Calculations on interstitial Zn near the interface of amorphous SiO2 on amorphous InGaZnO4 (model 2) (3.9 Å into the amorphous SiO2 from interface 2, bonded to 3 O at charge +2, unbonded at charge 0) with HSE06 (remark: one site in one model; one charge is only metastable; this method missed its lab check; includes rebonding) yield a vertical CTL (0 → +1) referenced to the VBM of a-InGaZnO4 of 1.88 eV, an energy gained by relaxing the defect in charge state +1 from the geometry of charge state 0 of 1.55 eV and a ΔQ = (Σ mi ΔR_i²)^½ between charge states +1 and 0 of 10.0 amu^½ Å.

With HSE06, we obtain for Ge on Si's site next to S on Si's site in diamond cubic Si in Fd-3m (charge +1, spin 1/2, about C3v symmetry, nucleus: Si with 4 Si at 2.35 to 2.36 Å, 3.65 Å from the atom with the most spin, mean of 3 alike) a site spin magnetisation (Voronoi-cell integration) of 0.024 electrons, a local s-channel spin population (PAW-sphere projection) of 0.003 electrons, a spin-up minus spin-down p occupation in the atom's PAW sphere of 0.003 electrons and a d-orbital spin population in the atom's PAW sphere of 0.002 electrons.

With a mean-field microkinetic model on r2SCAN+rVV10//rev-vdW-DF2 (worse than guessing on published processes), we obtain for plasma-free ALD of Mo5Si3 on the Si-terminated (110) face of Mo5Si3 with alternating Mo((CH3)3CN)2(N(CH3)2)2 and Si3H8 pulses, Mo((CH3)3CN)2(N(CH3)2)2 first (doses: 10 Pa for 2 s then 100 Pa for 10 s, with 5 s purges) (remark: this model missed its lab check; growth from the precursor alone may be false; the model has no sink for the precursor's carbon, so any that stays limits growth; saturation is unsure, as dense layers rebuild the surface; no growth of Mo5Si3, with solid SiC favoured; that may be false, as this functional puts deposition too far uphill) a net per-cycle Mo growth at 100 °C of 0.00 atoms/nm², a net per-cycle Si growth at 100 °C of 0.00 atoms/nm², a net per-cycle Mo growth at 200 °C of 0.00 atoms/nm² and a net per-cycle Si growth at 200 °C of 0.00 atoms/nm².

With B3LYP-D4/C-PCM, we obtain for the first transition state for Zn–Se bond cleavage in Zn(OH)(H2O)2-SeH (ZnSe cluster model) by HCl in water (3 further explicit waters, etchant at 1 mol/L, its parts already together, a path on which the metal first binds the new group; at this point: Zn-Cl forms) a distance between the central Zn and the leaving Se of 2.390 Å, a magnitude of the imaginary wavenumber of 66 cm⁻¹, an internuclear distance of the nascent Zn–Cl bond of 2.986 Å and an angle of the bond being formed to the leaving-group bond of 89 deg.

Calculations on the band of the rock of CH3 bonded to Si (mixed with the antisymmetric Si-C stretch of CH3 bonded to Si; the 3rd highest in wavenumber of 3 such; 2 modes per cell) at the reacting site after the step SiMe3(NMe2) → SiMe3* + NMe2* on clean α-quartz SiO2(0001), its surface capped by siloxane (Si-O-Si) bridges (1.4 nm² cell) with rev-vdW-DF2 (remark: such values missed their lab check in r2SCAN+rVV10; the product may have lower forms) yield an intensity-weighted average harmonic wavenumber of 674 cm⁻¹.

Calculations on a pair made of a Ca-on-Ga substitution and a N vacancy in GaN (charge +1, spin 1/2, about Cs symmetry, nucleus: N with 4 Ga at 1.90 to 1.97 Å, 1.9 Å from the atom with the most spin, mean of 2 alike) with HSE06 yield a smallest-magnitude principal value of the ¹⁴N hyperfine tensor of 5.07 MHz, a ¹⁴N principal hyperfine coupling constant (middle by magnitude) of 5.14 MHz, an A(¹⁴N) principal value (largest in magnitude) of 10.2 MHz and a core-polarization contribution to the ¹⁴N isotropic hyperfine coupling constant of -1.52 MHz.

With LAK on r2SCAN geometries, we obtain for an In atom (neighbours O at 2.04, 2.05, 2.14 and 2.31 Å; nearest metal Ga at 3.09 Å; 2.71 Å from the defect) at an O vacancy (charge +2; the missing O was bonded to 2 In and 1 Ga; nearest metals Ga at 2.1 Å, In at 2.5 Å, In at 2.7 Å, In at 3.1 Å and In at 3.2 Å) in amorphous oxide of In and Ga in the atomic ratio 3:1 (remark: such values missed their lab check, which had only other elements; a learned potential made the glass) a ¹¹⁵In C_Q of 448 MHz and a quadrupolar asymmetry parameter ηQ of 0.63.

With r2SCAN+rVV10, we obtain for one triplet O2 molecule in Na2Si2O5 (amorphous) (at one cell's lowest site, centred 2.8 Å from the nearest atom of the undisturbed glass, closest contact O to Na 2.62 Å) (remark: not checked against measurements; a learned potential made the glass; the search can miss sites where the gas takes an electron or reacts) a solution energy (relative to the free gas, negative if bound) of -0.26 eV and an E_sol(with ZPE) − E_sol(without ZPE) of 0.03 eV.

Calculations on a single adatom of Bi at a step of type A (square microfacet) on Os(0001) with transition-state theory on r2SCAN+rVV10 (remark: this method missed its lab check on barriers) yield a jump rate per path over the step edge to the lower terrace at 25 °C of 2.2e+09 s⁻¹, a jump rate per path over the step edge to the lower terrace at 100 °C of 7.7e+09 s⁻¹ and a jump rate per path over the step edge to the lower terrace at 250 °C of 3.2e+10 s⁻¹.

Calculations on Ti diffusing along the (11-22)[1-100] STGB of hcp Ru with RPBE (remark: the same calculation in r2SCAN missed its lab check) yield an energy of substitutional Ti relative to the lowest-energy Ti configuration there of 0.00 eV and an energy difference between the substitutional Ti–vacancy pair on Ru sites and the most stable state of Ti there of 1.99 eV.

With rev-vdW-DF2//r2SCAN+rVV10, we obtain for the removal of one surface atom as NbF5(g) on initially clean (100) surface of NbN after 7.7 N per nm² have each been replaced by 3 F (0.78 nm² cell) (remark: not checked against measurements; a rebuilt layer, which a real surface needn't reach; an upper bound; r2SCAN+rVV10's magnetism here may be an artefact; the slab may be too thin) a ΔE_removal at the most favorable site found, with any ligands drawn from the surface of 4.99 eV.

With r2SCAN with HSE06 band edges, we obtain for a Pt-on-Al substitution in cubic ordered Ga0.25Al0.75P in P-43m (an ordered alloy) (remark: spin-orbit coupling matters here, and is left out; less sure for a partly filled d or f shell) an E(+1/0) - E_VBM of 0.74 eV, an E_CBM - E(+1/0) of 1.56 eV, an E(0/−1) - E_VBM of 1.28 eV and an E_CBM - E(0/−1) of 1.03 eV.

With r2SCAN, we obtain for monoclinic (P21/c) HfO2 with Sc on 12.5% of the cation sites and Mo on 6.25% of the cation sites (stress-free, one quasi-random Hf26Sc4Mo2O64 cell) (remark: not checked against measurements) a minimum pseudocubic lattice parameter of 5.096 Å, an intermediate pseudocubic lattice constant of 5.168 Å and a largest of the three pseudocubic cell lengths of 5.279 Å.

With r2SCAN+rVV10 on rescaled rev-vdW-DF2 geometries, we obtain for Sb substituting for one Si atom at a depth of 5.0 Å in Ni/Si-terminated NiSi(010) (axes b < a < c) (remark: the same calculation in rev-vdW-DF2 missed its lab check on pure metals) a substitution energy E_sub with SbH3 gas minus 3/2 H2 as the Sb reservoir and solid Si as the Si reservoir of 0.25 eV.

Calculations on the gas-phase oxygen atom transfer reaction Pt(CH2CHCH2)2 + N2O → PtO(CH2CHCH2)2 + N2 with transition-state theory with Eckart tunneling on PBE0-D3(BJ)//ωB97X-D3(BJ) (remark: the same calculation in ωB97M-V missed its lab check on rates; a far lower saddle may exist) yield a log₁₀[k∞(100 °C)/(cm³ molec⁻¹ s⁻¹)] of -42.2, a log₁₀[k∞(200 °C)/(cm³ molec⁻¹ s⁻¹)] of -35.8, a log₁₀[k∞(300 °C)/(cm³ molec⁻¹ s⁻¹)] of -31.6 and a log₁₀[k∞(400 °C)/(cm³ molec⁻¹ s⁻¹)] of -28.7.

Calculations on a surface O atom (bonded to 2 H and Ge; donating an H bond to Br, donating an H bond to O; level with the adsorbate-free surface's top heavy atom) beside reacted HBr (split into Br (with no bond to the surface) and H (on O)) on Ge(100)(2×1) with 0.5 ML OH and 0.5 ML H paired on each dimer, with OH confined to one side of the row (coverage 0.78 per nm²) with PBEsol ΔSCF on r2SCAN+rVV10 geometries (remark: its lab check passed, but had no case like this; other products may be lower) yield an EB(O 1s) (adsorbate-free surface E_vac = 0, calibrated to one experimental line) of 537.95 eV.

Calculations on a Mn-on-La substitution in hexagonal La2O3 in P-3m1 (charge 0, spin 2, about C1 symmetry, nucleus: O with 1 Mn at 1.93 Å and 4 La at 2.72 to 2.89 Å, 1.93 Å from the atom with the most spin) with HSE06 yield a ¹⁷O hyperfine coupling (Axx + Ayy + Azz)/3 of -0.83 MHz, an electron–nuclear dipolar coupling constant T for ¹⁷O (A∥ = A_iso + 2T) of 3.13 MHz, a CQ(¹⁷O) of -3.45 MHz, an electric field gradient asymmetry parameter of 0.44 and a site spin magnetisation (Voronoi-cell integration) of 0.022 electrons.

Calculations on cation-deficient wurtzite ZnO with 2.08% of cation sites vacant to compensate Al on 4.17% of cation sites (stress-free, one quasi-random Zn45Al2O48 cell, single domain) with HSE06 (remark: the same calculation in r2SCAN+rVV10 missed its lab check) yield a piezoelectric charge coefficient (d33) of 10.2 pm/V, a piezoelectric charge coefficient (d31) of -4.8 pm/V, a piezoelectric charge coefficient (d15) of -10.1 pm/V and an effective piezoelectric coefficient d33,f of a clamped film along c of 5.70 pm/V.

Calculations on interstitial H in amorphous In2O3 (in cells of 150 atoms) (charge -1, with H bonded to In at 1.83 Å, In at 1.84 Å, and 2.29 Å from the nearest O) with r2SCAN (remark: a learned potential made the glass; this method's wavenumbers just missed their lab check) yield a wavenumber of the stiffest harmonic H mode of 1798 cm⁻¹ and a net charge on H by Bader partitioning of -0.45 e.

Calculations on an O atom (bonded to 3 Ga; 3.68 Å from the defect) at an O vacancy with two H 4.2 and 7.2 Å away (charge +2; as one H on metal and a hydroxyl; the missing O was bonded to 3 Ga; the metals nearest to the vacant site are Ga at 1.9 Å, Ga at 2.2 Å, Ga at 2.3 Å, Ga at 3.0 Å and Ga at 3.0 Å) in amorphous oxide of In and Ga in the atomic ratio 1:5 with r2SCAN (remark: not checked against measurements; a learned potential made the glass; without the cell's charged background, about 0.2 eV higher per unit of positive charge; with the core hole its sign may differ) yield an O 1s binding energy shift in the initial-state approximation, relative to the O mean in the pristine film of 0.46 eV and an O 1s binding energy shift in the initial-state approximation, relative to the same atom without the defect of 0.36 eV.

With RPBE//rev-vdW-DF2, we obtain for Ru(chd) adsorbed on Al/Ru-terminated RuAl(110) (chd: 1,3-cyclohexadiene) (remark: the same calculation in rev-vdW-DF2 missed its lab check) a formation energy referenced to solid Ru and gas-phase CH4 and H2 of 7.30 eV.

Calculations on a pair made of a Mg-on-Hf substitution and the H interstitial in baddeleyite-type HfO2 (net spin 1 μB at charge -2 and 0 μB at charge -3, in a metastable form at charge -2) with HSE06 (remark: one charge is never the lowest (negative U); the pair isn't bound at some charges) yield an E(−2/−3) - E_VBM of 3.34 eV and an E_CBM - E(−2/−3) of 2.38 eV.

Calculations on Br2 + Si(OH)2(SiH3)2 → SiBr(OH)2(SiH3) + SiH3Br (in water) (undissociated molecules at 1 mol/L in pure water, no explicit solvent) with ωB97M-V/C-PCM//B3LYP-D4 (remark: checked against only a few measurements) yield a Gibbs free energy of reaction at 25 °C of -307.1 kJ mol⁻¹.

With r2SCAN with half a core hole, we obtain for an O atom (neighbours In at 2.08 Å (which has 5 O), In at 2.11 Å (5 O), In at 2.18 Å (6 O); 2.24 Å from the defect) at an O vacancy (charge +2; the missing O was bonded to 3 In; nearest metals In at 2.2 Å, In at 2.3 Å, In at 2.5 Å, In at 3.4 Å and In at 3.4 Å) in amorphous oxide of In and Ga in the atomic ratio 2:1 (1 eV broadening, energy scale calibrated to ZnO's measured peak) (remark: such values missed their lab check; a learned potential made the glass) an O K-edge onset energy (σ = 0.25 Mb) of 530.92 eV, a center of gravity of the O K-edge absorption from 528 to 548 eV of 538.17 eV, an O K-edge XAS peak position (1st of 3 peaks) of 533.3 eV, an absorption peak position E_peak at the O K edge (peak 2 of 3) of 536.9 eV and an energy of the 3rd of 3 absorption maxima at the oxygen K edge of 540.6 eV.

Calculations on a neighbouring Hf_Mo + O_S defect pair in a free-standing 2H-MoS2 monolayer with r2SCAN+rVV10 (remark: not checked against measurements) yield a pairing energy for neutral defects (energy released on pairing) of 0.58 eV.

With r2SCAN+rVV10, we obtain for a top Zr atom (originally bonded to 6 F) carrying 4 I (the surface has 4 F fewer) on beta-ZrF4 (-111) (1.80 nm² cell) a Bader charge of the Zr atom of 2.24 e, a total ligand charge from Bader analysis of -1.95 e, an outward relaxation of the Zr atom of 1.28 Å, a shortest Zr–surface bond length of 2.16 Å and a number of remaining Zr–surface bonds of 2.

With r2SCAN+rVV10, we obtain for a parallel-plate capacitor of wurtzite-type AlN(0001) with both Al(111) plates grounded (12 cation planes thick, fcc Al strained to fit the film, abrupt single-domain model) (remark: not checked against measurements; an electrode reconstructed) a through-thickness electric field in the film (positive along P, negative against it) of 0.4 MV/cm.

Calculations on Cu diffusion along the coincidence interface of Ru(0001) with β-Si3N4(0001) (matched at 25:3 surface cells, rotated by 30°, Si3N4 strained by 2.6% and 2.6%) with r2SCAN (remark: this method missed its lab check; an idealized interface) yield an energy of substitutional Cu relative to the lowest-energy Cu configuration there of 0.00 eV, an energy difference between the substitutional Cu–vacancy pair on Ru sites and the most stable state of Cu there of 1.07 eV and an interstitial or interstitialcy Cu defect energy, with the most stable Cu state there as zero of 0.93 eV.

With rev-vdW-DF2, we obtain for MoI4(ads) → MoI3(ads) + I(ads) on Mo3Si(110) (Si termination, H precoverage 14.8 nm⁻²) (1.35 nm² cell) (remark: the layer rearranges into a higher form than its reference, and a lower one may exist) a TS Mo···I distance (bond cleavage) of 3.59 Å, an abs(ν_imag) at the TS, rigid slab of 29 cm⁻¹, a net Bader charge of the adsorbate at the transition state of -0.68 e and a zero-point energy contribution to the forward activation barrier of -0.01 eV.

Calculations on a surface Sn atom (bonded to 5 O, and to O of the adsorbate; 1.5 Å below the adsorbate-free surface's top heavy atom; one of 2 alike) beside reacted HCOOH (split into CHO2 (on Sn) and H (on O)) on bare rutile SnO2(110) (coverage 0.78 per nm²) with HSE06 ΔSCF on r2SCAN+rVV10 geometries (remark: its lab check passed, but had no case like this; its calibration, in a metal, may not carry over; other products may be lower) yield an EB(Sn 3d5/2) (adsorbate-free surface E_vac = 0, calibrated to one experimental line) of 493.58 eV.

With r2SCAN+rVV10//rev-vdW-DF2, we obtain for the reaction NiCpN* → Ni(Cp)* + N* on Al-terminated NiAl(100) (remark: the same calculation in rev-vdW-DF2 missed its lab check) a reaction barrier measured from the adsorbed reactant of 0.48 eV.

Calculations on Ti diffusion along the coincidence interface of Mo(110) with Ti-terminated TiN(111) (matched at 14:13 surface cells, rotated by 0.8°, TiN strained by 0.2% and -2.7%) with r2SCAN (remark: this method missed its lab check; an idealized interface) yield a diffusion barrier of the Ti_MoV_Mo pair along [-111] of 1.47 eV and a diffusion barrier of the Ti_MoV_Mo pair along [1-12] of 1.47 eV.